First-principles data

r²SCAN + Landauer transport run on interstitial O at the asymmetric 53° grain boundary (12 -10 -2 3)/(-4 -6 10 13) in hcp Ru, 161 sites prescreened with a machine-learned potential, this one at rank 118 from the most stable, 0.77 solute atoms per square nanometre (remark: this method missed its lab check on pure metals' clean boundaries) finished: ΔRA relative to the clean boundary = 0.058 fΩ m², areal resistance = 0.845 fΩ m², mean grain-boundary reflection probability for electrons from the (12 -10 -2 3) grain = 53.8 %, mean grain-boundary reflection probability for electrons from the (-4 -6 10 13) grain = 60.7 %, ballistic Landauer conductance per unit area = 0.6775 ×10¹⁵ S/m²
r²SCAN + Landauer transport run on interstitially dissolved O at the 61.9° Σ17 asymmetric boundary between (1 -5 5) and (-7 -1 1) grain faces in bcc Mo, 60 sites prescreened with a machine-learned potential, this one at rank 2 from the most stable, 0.71 solute atoms per square nanometre (remark: this method missed its lab check on pure metals' clean boundaries) finished: ΔRA relative to the clean boundary = 0.052 fΩ m², areal resistance = 1.00 fΩ m², 1 − T̄ for electrons incident from the (1 -5 5) grain (T̄ = mean transmission probability) = 53.4 %, 1 − T̄ for electrons incident from the (-7 -1 1) grain (T̄ = mean transmission probability) = 56.0 %, ballistic Landauer conductance per unit area = 0.5447 ×10¹⁵ S/m²